First-principles data

We ran Meep, on r2SCAN+D4 on HfTe2 in R-3m, No. 166 and found that its WGP extinction ratio at 248 nm is 35.3 dB and its wire-grid transmittance T at λ = 248 nm is 43 %.